r²SCAN+SOC gives a neutral vacant titanium site (next to 10 Ge) in Ga1 Ge7 Ti4 [C2] (48-atom cell, from the pure elements) (remark: doubtful: it includes the strain energy of another functional's geometry) an E_form of 2.88 eV.

hybrid DFT (HSE06) gives a neutral vacant zirconium site in a sheet of ordered Zr0.75Ti0.25S2 (36-atom cell, from the pure elements) (remark: doubtful: it includes the strain energy of another functional's geometry) an E_form of 6.95 eV.

PET-OMat-S (machine-learned potential) predicts that a neutral vacant aluminum site in Al3 Ca3 Sn2 Zn1 [P31m] (27-atom cell, from the pure elements) has an E_form of 0.90 eV.

DFT (PBEsol) gives neutral antisite antimony on the sulfur sublattice in La4 S1 Sb1 Se2 [Imma] (32-atom cell, from the pure elements) an E_form of 1.97 eV.

PET-OMAD-S (machine-learned potential) predicts that a neutral interstitial xenon atom in Ge3 Y5 [P63/mcm] (32-atom cell, Ge-rich) has an E_form of 3.70 eV.

DFT (r2SCAN) gives neutral antisite cadmium on the tellurium sublattice (site 1 of 5) in Cd5 Mg1 S1 Te5 [P3m1] (36-atom cell, from the pure elements) an E_form of 3.43 eV.

SevenNet-0 (machine-learned potential) predicts that a neutral vacant germanium site (next to 4 Sn) in ordered Sn0.5Ge0.5 [P-4m2] (32-atom cell, Ge-rich) has an E_form of 0.42 eV.

DFT (PBEsol) predicts that a neutral vacant oxygen site (site 3 of 3) in Ba2 La1 O7 Ti2 [I4/mmm] (24-atom cell, from the pure elements) has an E_form of 5.84 eV.

PET-MAD-S 1.6 (machine-learned potential) predicts that a neutral vacant calcium site (site 2 of 2) in Ca2 Pd1 Sr1 Y1 [P4/mmm] (30-atom cell, from the pure elements) has an E_form of 0.92 eV.

r²SCAN+D3(BJ) predicts that neutral antisite hafnium on the zirconium sublattice in ordered Hf0.25Zr0.75Se2 [R-3m] (24-atom cell, from the pure elements) has an E_form of 0.07 eV.

hybrid DFT (HSE06) predicts that a neutral Se-on-Te antisite in Zn4Se3Te [I-42m] (32-atom cell, from the pure elements) (remark: doubtful: it includes the strain energy of another functional's geometry) has an E_form of -0.62 eV.

r²SCAN+D3(BJ)-ATM predicts that a neutral Ge-on-Hf antisite (site 2 of 2) in Hf2TiGeO8 [P2] (36-atom cell, from the pure elements) (remark: doubtful: it includes the strain energy of another functional's geometry) has an E_form of 6.39 eV.

hybrid DFT (HSE06) predicts that a neutral vacant oxygen site (site 8 of 8) in Al1 Nb2 O8 Sc1 [Cm] (36-atom cell, from the pure elements) has an E_form of 5.99 eV.

DFT (LDA) predicts that a neutral vacant gallium site in Ga1 Mn4 Ta1 [F-43m] (24-atom cell, from the pure elements) (remark: doubtful: it includes the strain energy of another functional's geometry) has an E_form of 3.44 eV.

DFT (r2SCAN) predicts that a neutral vacant palladium site (site 2 of 2) in Ga1 Pd3 Pt12 [P4/mmm] (32-atom cell, from the pure elements) has an E_form of 0.72 eV.

hybrid DFT (HSE06) gives a neutral vacant copper site in Ba2 Cu1 Pt1 Sb2 [P-6m2] (24-atom cell, from the pure elements) (remark: doubtful: it includes the strain energy of another functional's geometry) an E_form of 1.00 eV.

r²SCAN+D3(BJ)-ATM gives a neutral vacant platinum site in Pd3 Pt1 Sr2 [R-3m] (24-atom cell, from the pure elements) an E_form of 2.47 eV.

SevenNet-0 (machine-learned potential) gives a neutral vacant copper site (next to 6 Al and 6 Cu) in Al2 Cu3 Pt2 [R3m] (28-atom cell, from the pure elements) an E_form of 0.71 eV.

DFT (PBEsol) predicts that neutral antisite selenium on the silver sublattice (site 1 of 2) in Ag2 Mg1 Se4 Te1 [Imma] (32-atom cell, from the pure elements) (remark: doubtful) has an E_form of 0.18 eV.

hybrid DFT (HSE06) predicts that a neutral Ge vacancy in Li2SnGeS4 [Cm] (32-atom cell, from the pure elements) has an E_form of 3.22 eV.

DFT (PBEsol) gives a neutral vacant gold site (site 2 of 3) in Au5 Hf1 [C2/m] (36-atom cell, Au-rich) an E_form of 1.06 eV.

r²SCAN+rVV10 gives neutral antisite silver on the nickel sublattice in Ag1 Al3 Ni1 [P3m1] (45-atom cell, from the pure elements) an E_form of 1.87 eV.

OFR2 gives a neutral Se vacancy (3-fold site) in Tl2ZrSe3 [P21/m] (24-atom cell, from the pure elements) (remark: doubtful: it includes the strain energy of another functional's geometry) an E_form of 3.41 eV.

hybrid DFT (HSE06) gives a neutral vacant phosphorus site in Mn1 Mo1 P2 [P63/mmc] (32-atom cell, from the pure elements) (remark: doubtful: it includes the strain energy of another functional's geometry) an E_form of 3.09 eV.

DFT (LDA) gives a neutral vacant nitrogen site (site 4 of 5) in Ga8 N7 P1 [Cm] (32-atom cell, from the pure elements) (remark: doubtful: it includes the strain energy of another functional's geometry) an E_form of 3.27 eV.

SevenNet-0+D3(BJ) (machine-learned potential) predicts that a neutral vacant sodium site (site 2 of 2) in In1 Na2 S4 Tl1 [P2/m] (32-atom cell, from the pure elements) has an E_form of 2.82 eV.

DFT (PBEsol) gives a neutral vacant molybdenum site (next to 4 Ge, 8 Mo and 2 Ti) in Ge2 Mo5 Ti1 [P-4m2] (32-atom cell, from the pure elements) an E_form of 2.78 eV.

DFT (PBEsol) gives a neutral vacant germanium site (site 2 of 2) in Co7 Ge2 Pd1 Si2 [Pm] (24-atom cell, from the pure elements) an E_form of 2.79 eV.

optB88-vdW predicts that a neutral interstitial hydrogen atom in Cu1 Pt2 Y1 [P4/mmm] (32-atom cell, from the pure elements) (remark: doubtful: it includes the strain energy of another functional's geometry) has an E_form of 0.71 eV.

DFT (PBEsol) predicts that a neutral cobalt interstitial in Co1 Hf1 Ni1 Si3 [R3m] (24-atom cell, from the pure elements) has an E_form of -1.04 eV.

DFT (r2SCAN) predicts that a neutral vacant titanium site (site 7 of 9) in Si3 Ti13 [Pmm2] (32-atom cell, Si-rich) has an E_form of 1.20 eV.

DFT (LDA) gives a neutral vacant gallium site (next to 3 N and 1 P) in As1 Ga6 N2 P3 [P3m1] (48-atom cell, from the pure elements) (remark: doubtful: it includes the strain energy of another functional's geometry) an E_form of 4.25 eV.